[ωB97M-V//ωB97X-D3(BJ)] gas-phase dissociation ScH2(NH2)⁺ (rearranged) → ScH2⁺ + NH2 (remark: not checked against measurements; a ground state's spin is unsure): energy change on dissociation at 0 K = 4.17 eV
[ωB97M-V//ωB97X-D3(BJ)] the gas-phase dissociation 4-ClC6H4NH2⁺ → C6H6N⁺ (SMILES Nc1cc[c]cc1) + Cl, parent molecule: 4-chloroaniline (remark: not checked against measurements): energy change on dissociation at 0 K = 4.21 eV
[ωB97M-V//ωB97X-D3(BJ)] gas-phase dissociation SiH(OMe)2⁺ → SiH(OMe) + OCH3⁺ (rearranged) (remark: not checked against measurements): energy change on dissociation at 0 K = 4.08 eV
[ωB97M-V//ωB97X-D3(BJ)] gas-phase dissociation Ru(dmae)2⁻ → Ru(dmae)⁻ + dmae, dmae: 2-dimethylaminoethoxo (remark: not checked against measurements): energy change on dissociation at 0 K = 4.94 eV
[ωB97M-V//ωB97X-D3(BJ)] cleavage of the free Y(NH2) cation into Y⁺ and a neutral NH2 fragment (remark: not checked against measurements; a ground state's spin is unsure; spin-contaminated): energy change on dissociation at 0 K = 4.33 eV
[ωB97M-V//ωB97X-D3(BJ)] gas-phase dissociation NiF(dmamp)⁺ → Ni(dmamp) + F⁺, dmamp: 1-dimethylamino-2-methyl-2-propoxo (remark: not checked against measurements): energy change on dissociation at 0 K = 14.33 eV
[ωB97M-V//ωB97X-D3(BJ)] gas-phase dissociation CuCp(OH)⁺ → CuCp + OH⁺ (remark: not checked against measurements; the double hybrid and the other functionals disagree): energy change on dissociation at 0 K = 7.57 eV
[ωB97M-V//ωB97X-D3(BJ)] the gas-phase dissociation BHI⁻ → BI⁻ + H (remark: not checked against measurements): energy change on dissociation at 0 K = 3.53 eV
[ωB97M-V//ωB97X-D3(BJ)] gas-phase dissociation AlMe3(C2H4)⁺ → AlMe2(C2H4)⁺ + CH3 (remark: not checked against measurements): energy change on dissociation at 0 K = 0.57 eV
[ωB97M-V//ωB97X-D3(BJ)] gas-phase dissociation Ru(CO)2(CNMe)⁺ → Ru(CO)2 + CNMe⁺, CNMe: methyl isocyanide (remark: not checked against measurements; unsure, as CCSD(T) disagrees): energy change on dissociation at 0 K = 6.96 eV
[ωB97M-V//ωB97X-D3(BJ)] gas-phase dissociation TaCl4(dmae)⁺ → TaCl4 + dmae⁺ (rearranged), dmae: 2-dimethylaminoethoxo (remark: not checked against measurements): energy change on dissociation at 0 K = 0.38 eV
[ωB97M-V//ωB97X-D3(BJ)] gas-phase dissociation PCl2(OtBu)⁻ → PCl2⁻ + OtBu (remark: not checked against measurements): energy change on dissociation at 0 K = 3.01 eV
[ωB97M-V//ωB97X-D3(BJ)] gas-phase reaction GeH3(CF3)⁻ → GeH3 + CF3⁻ (remark: not checked against measurements; the ion is at best metastable): energy change on dissociation at 0 K = 1.13 eV
[ωB97M-V//ωB97X-D3(BJ)] unimolecular decomposition SnH2(CF3)⁻ → H + SnH(CF3)⁻ in vacuum (remark: not checked against measurements): energy change on dissociation at 0 K = 2.79 eV
[ωB97M-V//ωB97X-D3(BJ)] gas-phase dissociation AlH(NHMe)⁺ → Al(NHMe) + H⁺ (remark: not checked against measurements): energy change on dissociation at 0 K = 8.48 eV
[ωB97M-V//ωB97X-D3(BJ)] gas-phase dissociation CuCp(CNMe)⁻ → Cu(CNMe)⁻ (as loosely held pieces) + Cp, CNMe: methyl isocyanide (remark: not checked against measurements; the ion is at best metastable; a dipole-bound anion wouldn't show in this basis): energy change on dissociation at 0 K = 2.78 eV
[ωB97M-V//ωB97X-D3(BJ)] gas-phase dissociation Mo(iPrCp)2⁻ → Mo(iPrCp)⁻ + iPrCp (remark: not checked against measurements): energy change on dissociation at 0 K = 5.13 eV
[ωB97M-V//ωB97X-D3(BJ)] Cl⁻ formation from gas-phase SiHClBrI⁻ by neutral loss of SiHBrI (remark: not checked against measurements): energy change on dissociation at 0 K = 2.10 eV
[ωB97M-V//ωB97X-D3(BJ)] gas-phase dissociation BMe(NEt2)⁺ → B(NEt2) + CH3⁺ (remark: not checked against measurements): energy change on dissociation at 0 K = 7.29 eV
[ωB97M-V//ωB97X-D3(BJ)] the gas-phase dissociation AlMe(OEt)⁺ → AlMe + OEt⁺ (rearranged) (remark: not checked against measurements): energy change on dissociation at 0 K = 3.25 eV
[ωB97M-V//ωB97X-D3(BJ)] gas-phase dissociation MoCp2(OMe)⁺ → MoCp2 + OCH3⁺ (rearranged) (remark: not checked against measurements): energy change on dissociation at 0 K = 4.30 eV
[ωB97M-V//ωB97X-D3(BJ)] the gas-phase dissociation La(iPrCp)3⁺ (rearranged) → La(iPrCp)2 + iPrCp⁺ (rearranged) (remark: not checked against measurements): energy change on dissociation at 0 K = 4.53 eV
[ωB97M-V//ωB97X-D3(BJ)] gas-phase dissociation InMeF(dmp)⁺ → InMeF + dmp⁺ (rearranged), dmp: 3-dimethylaminopropyl (remark: not checked against measurements): energy change on dissociation at 0 K = 0.60 eV
[ωB97M-V//ωB97X-D3(BJ)] gas-phase cleavage of CF3CH2CF3⁺ into CF3CH2 and CF3 with charge retention on CF3, parent molecule: 1,1,1,3,3,3-hexafluoropropane (remark: not checked against measurements): energy change on dissociation at 0 K = 0.54 eV